DFT results

r2SCAN shifted to the HSE06 gap gives ZnInON [Pca21] a zero-frequency electronic refractive index of 2.37, an electronic dielectric constant of 5.63, a refractive index n (λ = 589 nm) of 2.43, a Δn (long-wavelength limit) of 0.080, a birefringence at 589 nm of 0.052 and a direct absorption edge (α = 1 μm⁻¹) of 1.36 eV.